First-principles data

EAM (force field) run on Pd2CoNi4 (Imm2) finished: shear modulus (Hill average) = 55.72 GPa, Young's modulus (Hill average) = 149.4 GPa, Poisson's ratio (Hill average) = 0.341, longitudinal speed of sound in a polycrystal = 4.848 km/s, transverse speed of sound in a polycrystal = 2.382 km/s, elastic Debye temperature = 345.6 K
PET-OMat-S (machine-learned potential) run on BeHgCuSe3 (Imm2) finished: volume = 22.3 Å³ per atom
DFT (PBEsol) run on CeCu2P2 (I4/mmm) finished: density = 7.073 g/cm³, mean distance to the nearest neighbour = 2.478 Å, lattice constant a = 3.769 Å, lattice constant c = 10.88 Å, mean distance from the Cu site to its 4 nearest neighbours = 2.356 Å
SG4 run on ordered Cd0.75Zn0.25Se (C2/m) (remark: doubtful: it includes the strain energy of another functional's geometry) finished: energy of formation = -0.43 eV per atom
PET-OMAD-S (machine-learned potential) run on In5AlP5As (P3m1) finished: volume = 25.0 Å³ per atom
PET-MAD-S 1.6 (machine-learned potential) run on Pb2CdHgSe4 (P3m1) finished: volume = 33.9 Å³ per atom
PET-OMAD-S (machine-learned potential) run on Zr6W (R-3) finished: lowest optical phonon at the zone centre (negative if imaginary) = 66.73 cm⁻¹
mTASK run on ordered MgTe0.2Se0.8 (Immm), +2% biaxial strain in the (100) plane finished: hole mass (harmonic mean over directions) = 0.452 m_e
r2SCAN meta-GGA run on Sc2Al3BN6 (R3), +3% biaxial strain in the (0001) plane, other dimensions held finished: energy relative to the unstrained cell = -18.90 meV/atom, mean in-plane stress, positive in tension = 8.726 GPa
rev-vdW-DF2 run on GaSCl (Amm2), +0.75% biaxial strain in the (001) plane finished: mean electron mass = 0.31 electron masses
HSE06 hybrid DFT run on Mg2Hf2SbAs (Cmcm), -1% biaxial strain in the (001) plane finished: calculated band gap = 0.00 eV
DFT (PBEsol) run on MnPt2Sb (I4/mmm) finished: energy of formation = -0.20 eV per atom
HSE06 hybrid DFT run on Ga3Al2As4Sb (Cm) finished: calculated band gap = 1.53 eV
PET-OMat-S (machine-learned potential) run on AgBiTe2 (I-42d) (remark: without LO-TO splitting) finished: top optical phonon = 119 cm⁻¹
DFT-LDA run on PbHg2SeTe2 (I4/mmm) finished: density of states within about 0.2 eV of the Fermi level = 0.407 states/eV per atom
r2SCAN meta-GGA run on Pt2Pd8MgInGe2 (I4/mmm), +2.4% biaxial strain in the (001) plane finished: volume = 16.3 Å³ per atom